Simulation summary

## amorphous InGaZnO4, In atom (with a share of the trapped electrons; neighbours O at 2.14, 2.18, 2.30 and 2.32 Å; nearest metal Ga at 2.61 Å; 1.52 Å from the defect) at an O vacancy holding one H (charge -1; as H on metal; the missing O was bonded to 1 In, 1 Ga and 1 Zn; nearest metals In at 1.5 Å, Ga at 1.6 Å, Ga at 2.6 Å, Ga at 3.5 Å and Ga at 3.6 Å)
LAK on r2SCAN geometries results
remark: such values missed their lab check, which had only other elements; a learned potential made the glass; the structure isn't a minimum in HSE06; metals trap two of the electrons, and in HSE06 such forms are almost never as stable as charge +1
quadrupole coupling C_Q of ¹¹⁵In: -283 MHz
field-gradient asymmetry η: 0.52